DFT results

Within LDA, the (11-20) surface of GaAlN2 in P3m1 (7.9 Å film) is found to have a calculated band gap of 2.00 eV.

A two-dimensional (2D) nanosheet of NbS8Sb2Ta was studied in GGA-PBEsol, where its calculated band gap equals 0.00 eV.

Within WC, the (1 1 0) cubic Mg2Sn surface (d_slab = 11.9 Å) is found to have a calculated band gap of 0.00 eV. When bulk Mg2Sn (antifluorite, Fm-3m) is measured, the band gap is 0.33 eV (0 K).

Within BLYP+U, the (1 1 0) sphalerite TeZn surface (d_slab = 17.3 Å) is found to have a calculated band gap of 1.84 eV. In the lab, bulk TeZn (F-43m) shows a band gap of 2.26 eV (bulk).